DFT results

- trigonal Zr3Si5C8 (space group P3m1, no. 156), -1% uniaxial strain parallel to [0001]: DFT-PBE average transverse strain 0.224 %
- rhombohedral NaH6TeO6F (space group R3, no. 146), -2.4% uniaxial strain parallel to [0001]: DFT-PBE average transverse strain 0.924 %
- trigonal YAl2Si2 (space group P-3m1, no. 164), -1.2% uniaxial strain parallel to [1-100]: DFT-r2SCAN average transverse strain 0.331 %
- tetragonal Li2SrTaNbO7 (space group I4mm, no. 107), -2% uniaxial strain parallel to [001]: DFT-PBEsol average transverse strain 0.293 %
- rhombohedral LiAgF2 (space group R-3m, no. 166), -1% uniaxial strain parallel to [1-100]: DFT-PBE average transverse strain 0.221 %
- rhombohedral Mg6ZnS7 (space group R-3m, no. 166), +1.5% uniaxial strain parallel to [0001]: DFT-PBE average transverse strain -0.305 %
- hexagonal TaMoSe2Te2 (space group P-6m2, no. 187), +2.4% uniaxial strain parallel to [1-100]: rev-vdW-DF2 average transverse strain -0.636 %
- tetragonal ordered PbS0.2Se0.2Te0.6 (space group I4mm, no. 107), -0.8% uniaxial strain parallel to [001]: DFT-PBE average transverse strain 0.067 %
- TaInS2 (space group P-6m2), +1% uniaxial strain along [1-100]: DFT-PBEsol average transverse strain -0.157 %
- tetragonal In5Bi3 (space group I4/mcm, no. 140), -0.75% uniaxial strain parallel to [110]: DFT-PBE average transverse strain 0.318 %
- trigonal CrNiSe2 (space group P-3m1, no. 164), +1.6% uniaxial strain parallel to [1-100]: DFT-PBEsol average transverse strain -0.513 %
- CuGaSSe (space group P3m1), -0.75% uniaxial strain along [0001]: DFT-PBEsol average transverse strain 0.236 %